Compound	Symmetry	Functional	Surface energy in the random phase approximation [J/m^2]
CuScHf2N4	P-3m1	RPA on RPBE's orbitals, for r²SCAN's lowest face	1.43
Ni4Zn2AlGe	P4/mmm	RPA on RPBE's orbitals, for r²SCAN's lowest face	1.56
IrBe4Al	F-43m	RPA on RPBE's orbitals, for r²SCAN's lowest face	2.83
NbP	P-6m2	RPA on RPBE's orbitals, for r²SCAN's lowest face	2.45
Cr3Si4	I4/mmm	RPA on RPBE's orbitals, for r²SCAN's lowest face	1.95
Sc2CuS	Cmcm	RPA on RPBE's orbitals, for r²SCAN+rVV10's lowest face	0.78
ZrTc	Pm-3m	RPA on RPBE's orbitals, for r²SCAN's lowest face	2.57
Ni2CuSi	I4/mmm	RPA on RPBE's orbitals, for r²SCAN's lowest face	1.77
Ca2Pd2Ga	Immm	RPA on RPBE's orbitals, for r²SCAN's lowest face	0.88
MgRe2Al	P4mm	RPA on RPBE's orbitals, for r²SCAN's lowest face	1.17
LiTaIr2	Fm-3m	RPA on RPBE's orbitals, for r²SCAN's lowest face	3.02
CeNi3	P6_3/mmc	RPA on RPBE's orbitals, for r²SCAN+rVV10's lowest face	1.69
HfOs	Pm-3m	RPA on RPBE's orbitals, for r²SCAN's lowest face	3.17
Hf3PbB4	P-6m2	RPA on RPBE's orbitals, for r²SCAN's lowest face	1.66
VW	Fd-3m	RPA on RPBE's orbitals, for r²SCAN's lowest face	3.30
wurtzite AlN	P6_3mc	RPA on RPBE's orbitals, for r²SCAN+rVV10's lowest face	2.45
ZrGaAlGe	I-4m2	RPA on RPBE's orbitals, for r²SCAN's lowest face	1.06
TaWN	P4/nmm	RPA on RPBE's orbitals, for r²SCAN+rVV10's lowest face	1.86
Lu2RuAl	P4/mmm	RPA on RPBE's orbitals, for r²SCAN's lowest face	1.38
Sc2SiAs	Cmcm	RPA on RPBE's orbitals, for r²SCAN+rVV10's lowest face	0.97
Li2RuAl	F-43m	RPA on RPBE's orbitals, for r²SCAN's lowest face	1.22
Ba3Y2O5F2	I4/mmm	RPA on RPBE's orbitals, for r²SCAN's lowest face	0.46
Zr3C2	R-3m	RPA on RPBE's orbitals, for r²SCAN+rVV10's lowest face	1.60
delafossite CuInO2	R-3m	RPA on RPBE's orbitals, for r²SCAN+rVV10's lowest face	0.88